r²SCAN+rVV10 gives the 57Fe nuclear gamma resonance (NGR) spectrum of C₁₂H₁₈F₁₂FeN₆Sb₂ in R3̄ a Fe isomer shift relative to α-Fe of 0.31 mm/s, an iron quadrupole splitting Δ of 0.03 mm/s, a V_zz(Fe) of 0.173 ×10²¹ V/m² and an EFG asymmetry parameter η at the Fe site of 0.00. r2SCAN gives the 57Fe nuclear gamma resonance (NGR) spectrum of BaFeCd₂H₈ in P3̄m1 a Fe isomer shift relative to α-Fe of 0.06 mm/s, an iron quadrupole splitting Δ of -0.27 mm/s, a V_zz(Fe) of -1.62 ×10²¹ V/m² and an EFG asymmetry parameter η at the Fe site of 0.00. r²SCAN+rVV10 predicts that the 57Fe nuclear gamma resonance (NGR) spectrum of C₁₈H₁₆FeNO₃Re in P1̄ has a Fe isomer shift relative to α-Fe of 0.41 mm/s, an iron quadrupole splitting Δ of 1.87 mm/s, a V_zz(Fe) of 11.2 ×10²¹ V/m² and an EFG asymmetry parameter η at the Fe site of 0.12. r²SCAN+rVV10 gives the 57Fe Mössbauer spectrum of Ag3FeBr6 in P21 a Fe isomer shift relative to α-Fe of 0.37 mm/s, an iron quadrupole splitting Δ of -0.29 mm/s, a V_zz(Fe) of -1.70 ×10²¹ V/m², an EFG asymmetry parameter η at the Fe site of 0.39 and a spin magnetic moment in the Fe atomic sphere of 3.73 Bohr magnetons.